Calculated properties

[r2SCAN with semicore states] amorphous InGaZnO4 (cooled at 3 K/ps), In atom (bonded to 5 O at 2.04 to 2.37 Å), defect-free, quenched sample 1 (remark: such values missed their lab check, which had only other elements; a learned potential made the glass): quadrupole coupling constant C_Q of ¹¹⁵In = -351 MHz
[HSE06 on r2SCAN geometries] amorphous In-Zn mixed oxide with a molar In-to-Zn ratio of 1:1, In atom (bonded to 4 O; to 5 O without the defect; 2.29 Å from the defect) at an O vacancy (charge 0; the missing O was bonded to 4 In; nearest metals In at 1.7 Å, In at 2.2 Å, In at 2.3 Å, In at 2.6 Å and Zn at 3.1 Å) (remark: such values missed their lab check, which had only other elements; a learned potential made the glass; includes a lasting rearrangement of the glass): quadrupole coupling constant C_Q of ¹¹⁵In = 167 MHz
[LAK on r2SCAN geometries] non-crystalline In–Ga–Zn oxide with [In]:[Ga]:[Zn] = 4:1:1, In atom (bonded to 5 O; 3.45 Å from the defect) at an O vacancy (charge +2; the missing O was bonded to 3 In and 1 Zn; nearest metals Zn at 2.1 Å, In at 2.4 Å, In at 2.7 Å, In at 2.8 Å and Ga at 3.2 Å) (remark: such values missed their lab check, which had only other elements; a learned potential made the glass; includes a lasting rearrangement of the glass): quadrupole coupling constant C_Q of ¹¹⁵In = 217 MHz
[LAK on r2SCAN geometries] amorphous In-Ga mixed oxide with a molar In-to-Ga ratio of 3:1, In atom (bonded to 5 O; to 6 O without the defect; 2.96 Å from the defect) at interstitial H (charge -1; as a hydroxyl; nearest metals In at 2.5 Å, In at 2.5 Å, In at 2.8 Å, In at 3.0 Å and In at 3.1 Å) (remark: such values missed their lab check, which had only other elements; a learned potential made the glass; it may ionize in a larger cell; metals trap two of the electrons, and in HSE06 such forms are almost never as stable as charge +1; includes a lasting rearrangement of the glass): quadrupole coupling constant C_Q of ¹¹⁵In = -261 MHz
[r²SCAN] non-crystalline In–Ga–Zn oxide with [In]:[Ga]:[Zn] = 5:1:6, In atom (bonded to 6 O at 2.10 to 2.35 Å) (the higher in coupling of 2 such), pristine, quenched model 2 (remark: such values missed their lab check, which had only other elements; a learned potential made the glass): quadrupole coupling constant C_Q of ¹¹⁵In = 260 MHz, asymmetry parameter of the nuclear quadrupole interaction = 0.12
[r²SCAN] amorphous In2O3, In atom (bonded to 5 O; 3.85 Å from the defect) at an O vacancy (charge 0; the missing O was bonded to 3 In; nearest metals In at 1.5 Å, In at 2.0 Å, In at 2.3 Å, In at 3.4 Å and In at 3.6 Å) (remark: such values missed their lab check, which had only other elements; a learned potential made the glass; it may ionize in a larger cell): quadrupole coupling constant C_Q of ¹¹⁵In = -265 MHz, asymmetry parameter of the nuclear quadrupole interaction = 0.27
[r²SCAN] non-crystalline In–Ga–Zn oxide with [In]:[Ga]:[Zn] = 4:2:3, In atom (bonded to 6 O; 3.57 Å from the defect) at interstitial H (charge -1; as H on metal; nearest metals In at 1.8 Å, Zn at 2.3 Å, In at 2.8 Å, Zn at 3.0 Å and Zn at 3.1 Å) (remark: such values missed their lab check, which had only other elements; a learned potential made the glass; usually not the lowest form at this charge): quadrupole coupling constant C_Q of ¹¹⁵In = -95 MHz, asymmetry parameter of the nuclear quadrupole interaction = 0.78
[r²SCAN] amorphous In-Ga-Zn oxide (In:Ga:Zn = 10:1:1), In atom (bonded to 6 O; 3.26 Å from the defect) at interstitial H (charge -1; as H on metal; nearest metals Zn at 1.8 Å, In at 2.0 Å, In at 2.1 Å, Zn at 3.2 Å and In at 3.3 Å) (remark: such values missed their lab check, which had only other elements; a learned potential made the glass; usually not the lowest form at this charge): quadrupole coupling constant C_Q of ¹¹⁵In = 152 MHz, asymmetry parameter of the nuclear quadrupole interaction = 0.54
[LAK on r2SCAN geometries] amorphous In-Ga mixed oxide with a molar In-to-Ga ratio of 1:1, In atom (bonded to 5 O; 3.17 Å from the defect) at interstitial H (charge -1; as a hydroxyl; nearest metals Ga at 2.5 Å, In at 2.6 Å, Ga at 2.8 Å, In at 3.2 Å and In at 3.3 Å) (remark: such values missed their lab check, which had only other elements; a learned potential made the glass; metals trap two of the electrons, and in HSE06 such forms are almost never as stable as charge +1): quadrupole coupling constant C_Q of ¹¹⁵In = -186 MHz
[HSE06 on r2SCAN geometries] non-crystalline In–Ga–Zn oxide with [In]:[Ga]:[Zn] = 3:1:1, In atom (bonded to 6 O; 3.81 Å from the defect) at an O vacancy (charge 0; the missing O was bonded to 3 In; nearest metals In at 1.9 Å, In at 1.9 Å, In at 2.0 Å, Ga at 3.5 Å and In at 3.8 Å) (remark: such values missed their lab check, which had only other elements; a learned potential made the glass): quadrupole coupling constant C_Q of ¹¹⁵In = -148 MHz
[LAK on r2SCAN geometries] non-crystalline In–Ga–Zn oxide with [In]:[Ga]:[Zn] = 3:1:2, In atom (bonded to 5 O; 2.66 Å from the defect) at interstitial H (charge -1; as a hydroxyl; nearest metals Ga at 2.4 Å, In at 2.6 Å, In at 2.7 Å, Zn at 3.3 Å and In at 3.6 Å) (remark: such values missed their lab check, which had only other elements; a learned potential made the glass; it may ionize in a larger cell; metals trap two of the electrons, and in HSE06 such forms are almost never as stable as charge +1): quadrupole coupling constant C_Q of ¹¹⁵In = 96 MHz